crystal  symmetry  functional  average volume per atom [Å3/atom]
LaW2As5  P21/c  r2SCAN+rVV10  21.0
BCr2InS6  P21/m  r2SCAN+rVV10  19.0